Computed values

r²SCAN+rVV10 gives GeO₂(110) (rutile, initially clean) following 1:2 O-to-Cl exchange of 2.8 O/nm² (cell area 1.07 nm²) (remark: from a provisional projection; sensitive to the slab's thickness) an arithmetic mean of the Cl-Ge ICOHP over added Cl atoms bonded to 2 Ge of -4.39 eV and an average covalent bond order ICOBI between Cl and Ge for newly added Cl bonded to 2 Ge of 0.52.